DFT results

We ran r2SCAN on AgPdLu2 (P4/mmm) (+1% uniaxial strain along [110]) and found that its a is 3.476 angstrom, its unit cell dimension c is 6.983 angstrom, its density is 11.10 g/cc, its average distance from each atom to its closest neighbor is 2.982 angstrom, its smallest first-neighbour distance of palladium is 2.961 angstrom and its d_max from Pd to its first coordination shell is 2.987 angstrom. We ran HSE06 on Al3InS4Se2 (Cm) and found that its a is 12.54 angstrom, its b is 6.898 angstrom, its unit cell dimension c is 7.141 angstrom, its density is 3.041 g/cc, its average distance from each atom to its closest neighbor is 2.312 angstrom and its angle β between the conventional lattice vectors a and c is 121.6 deg.